Calculated properties

* trigonal Ba3Fe2AlO9 [P-3m1, #164], Ca-on-Ba substitution (site 2 of 2), site fraction 1/9: hybrid DFT (HSE06) density of states within about 0.4 eV of the Fermi level 0.126 states/eV per atom, spin polarisation near the Fermi level 33.47 %, net spin moment of the cell 21 μB, largest spin moment on one atom 3.963 μB